DFT results

interstitial H defect near the a-Al2O3/β-Ga2O3 interface with (-201) orientation, d = 4.7 Å from interface 1 into a-Al2O3, bonding: 1 O (q = +1), 2 Al (q = -1) by DFT (r2SCAN) (remark: one site in one model; one charge is only metastable; its depth differs with its charge; the same calculation in HSE06 missed its lab check) -> (+1/0) defect level above E_V of β-Ga2O3 5.73 eV, (+1/-1) defect level above E_V of β-Ga2O3 4.20 eV
V_O–N pair near the amorphous SiO2/β-Ga2O3(-201) heterointerface, 1.0 Å from interface 1 on the β-Ga2O3 side by DFT (r2SCAN) (remark: one site in one model; a metastable level in HSE06; the passivant doesn't stay bonded at the defect; the defect moves or rebonds away from this site; includes a wider rearrangement of the stack; the same calculation in HSE06 missed its lab check) -> (+4/+3) defect level above E_V of β-Ga2O3 1.21 eV